Task: estimate the PBE0-D3(BJ) on r2SCAN+rVV10 geometries result for one Kr atom in amorphous LaAlO3 (at one cell's lowest site, centred 2.32 Å from the nearest atom of the undisturbed glass, closest contact Kr to O 2.80 Å) (remark: not checked against measurements; a learned potential made the glass; the energy may include a settling of the glass).
Answer: energy of solution from the gas phase (negative if energetically favourable) 0.78 eV

Q: What does optB86b-vdW on r2SCAN geometries give for K on Si's site in NbSi2 [P6222] (rich limits set by the pure elements or spontaneous vacancies, ignoring other compounds) (remark: not checked against measurements)?
A: The solution energy of K under Nb-rich conditions, relative to bulk K is 5.09 eV and the solution energy of K under Si-rich conditions, relative to bulk K is 5.89 eV.